DFT results

a-TiO2–Ta2O5–La2O3 (77.3 mol% TiO2, 14.7 mol% Ta2O5, 8 mol% La2O3); r2SCAN with HSE06's shift (remark: a learned potential made the glass); calculated Tauc gap energy E_T 4.21 eV; refractive index (633 nm) 2.294
a-SiO2–Al2O3–HfO2 (57 mol% SiO2, 26.6 mol% Al2O3, 16.5 mol% HfO2); r2SCAN+rVV10 (remark: a learned potential made the glass); dens. 3.546 g/cc; tensile modulus 97.9 GPa; average cation CN 4.45; avg. bond length 1.786 angstrom; energy of formation ΔE_f -3.13 eV per atom
a-Ge16Sb19Te22Se43 (at.%); r2SCAN with HSE06's shift (remark: a learned potential made the glass; this method failed a lab check: Tauc gap, between like materials); calculated Tauc gap energy E_T 1.17 eV
a-Ni59Nb17P6N18 (at.%); r2SCAN (remark: a learned potential made the glass); dens. 8.065 g/cc; mean coordination number ⟨r⟩ 10.4; avg. bond length 2.479 angstrom; energy of formation ΔE_f -0.307 eV per atom
a-AlO0.91N0.39; r2SCAN with HSE06's shift (remark: a learned potential made the glass); calculated Tauc gap energy E_T 4.42 eV; refractive index (633 nm) 1.800
amorphous Si16Te62S22; r2SCAN+rVV10 (remark: a learned potential made the glass); dens. 4.434 g/cc; tensile modulus 16.9 GPa; mean coordination number ⟨r⟩ 2.41; avg. bond length 2.522 angstrom; energy of formation ΔE_f -0.138 eV per atom
amorphous Ge36Te35Se29; r2SCAN (remark: a learned potential made the glass); dielectric constant κ (static) 16.9
a-SiO2–CaO–ZrO2 (62 mol% SiO2, 29 mol% CaO, 9 mol% ZrO2); r2SCAN (remark: a learned potential made the glass); dielectric constant κ (static) 7.45
amorphous Nb76Ta24 oxide; r2SCAN with HSE06's shift (remark: a learned potential made the glass); calculated Tauc gap energy E_T 4.15 eV
a-Al2O3–P2O5–B2O3 (65 mol% Al2O3, 24 mol% P2O5, 11 mol% B2O3); r2SCAN with HSE06's shift (remark: a learned potential made the glass); calculated Tauc gap energy E_T 6.57 eV; refractive index (633 nm) 1.579
amorphous Sn54Zn25Ge16In5 oxide; r2SCAN with HSE06's shift (remark: a learned potential made the glass); refractive index (633 nm) 2.024
a-In2O3-SnO2-Ga2O3 (molar ratio 52.4:38.7:8.9); r2SCAN (remark: a learned potential made the glass); dielectric constant κ (static) 15.4